DFT results

HF₂⁻-mediated Si–O bond scission in the SiO₂ model cluster Si(OH)₂F-OSi(OH)₃ in water, 3 further explicit waters, etchant at 1 mol/L, associative path / LC-ωPBE-D3(BJ)/SMD//B3LYP-D4 (remark: this method missed its lab check; the change with temperature is unreliable) / log10 of the Eyring rate per bond in s⁻¹ (80 °C, 1 mol/L of etchant) 4.7
amorphous SiO2 with 4.1 OH per nm², reaction O-H* + Ru(chd)(CO)3 → O-Ru(CO)3(chd·H)* (Ru(chd)(CO)3 = tricarbonyl(1,3-cyclohexadiene)ruthenium) at a full inhibitor layer of acetic acid (bound by AcOH + OH* → C2H3O2* + H2O; 3.4 per nm²), 1.45 nm² cell / optB88-vdW//r2SCAN+rVV10 (remark: not checked against measurements; one patch of a glass that a learned potential made; the slab has a lower form) / transition-state energy (relative to the separated reactants) 2.15 eV / activation barrier (from the adsorbed state) 3.09 eV / shift of the transition-state energy by the inhibitor (inhibited less uninhibited surface, each at its best site) 2.50 eV / reaction energy (from the separated reactants to the adsorbed products) 1.01 eV
InGaZnO₄ in a low-density amorphous state at 5.53 g/cm³, O atom (neighbours Zn at 2.00 Å (which has 4 O), Zn at 2.00 Å (4 O), Zn at 2.06 Å (4 O), Zn at 2.15 Å (4 O), Zn at 2.31 Å (4 O)), defect-free, quenched sample 4, 1 eV broadening, energy scale calibrated to ZnO's measured peak / r2SCAN with a full core hole (remark: such values missed their lab check; a learned potential made the glass) / onset of the O K-edge absorption (where the cross-section reaches 0.25 Mb) 532.28 eV / centroid of the O K-edge absorption (over 528 to 548 eV) 538.32 eV / peak energy of the O K-edge absorption (1st of 3 peaks) 534.2 eV / peak energy of the O K-edge absorption (2nd of 3 peaks) 536.4 eV / peak energy of the O K-edge absorption (3rd of 3 peaks) 538.7 eV
amorphous In-Ga-Zn-O (In:Ga:Zn = 1:2:1), O atom (bonded to 1 In, 1 Ga and 2 Zn; 2.78 Å from the defect) at an O vacancy (charge +2; the missing O was bonded to 3 Ga; nearest metals Ga at 2.0 Å, Ga at 2.1 Å, Ga at 2.2 Å, Zn at 2.7 Å and Zn at 3.1 Å) / LAK on r2SCAN geometries (remark: such values missed their lab check; a learned potential made the glass) / quadrupole coupling C_Q of ¹⁷O -3.11 MHz